Simulation summary

crystal & space group & method & result \\
\hline
TaRe2P2 & P63/mmc, No. 194 & PBE & net spin moment 0.0 μB per atom \\
FrFeSn2O6 & P2/c & r²SCAN+U & V/N 19 Å³ per atom \\